Calculated properties

At the rev-vdW-DF2 with spin-orbit coupling level, a 5-monolayer WSe2 film with AbA BaB AbA BaB AbA stacking order (stacking sequence read from the bottom up, capital letters denote anions) (remark: not checked against measurements) shows an avg. ESP at layer 2 atoms minus avg. ESP at layer 1 atoms (bottom-up numbering) of 9.3 mV, an avg. ESP at layer 3 atoms minus avg. ESP at layer 2 atoms (bottom-up numbering) of 0.1 mV, an avg. ESP at layer 4 atoms minus avg. ESP at layer 3 atoms (bottom-up numbering) of -0.1 mV and an avg. ESP at layer 5 atoms minus avg. ESP at layer 4 atoms (bottom-up numbering) of -9.3 mV.